## F-terminated amorphous Al2O3 (7.2 F nm⁻²), Al atom (bonded to 2 C, and to F of the surface) of intact adsorbed AlEt3, adsorbed at a surface density of 0.90 × 10¹⁴ per cm²
PBEsol ΔSCF on r²SCAN+rVV10 geometries results
remark: not checked against measurements; one small patch, and a learned potential made the glass; the surface is metastable, as it has a lower form; partly dissociated, with a bond stretched by over 18%; a bond of the surface opens
Al 2p3/2 core-level shift relative to Al bonded to 3 C in gas-phase AlEt3: 1.34 eV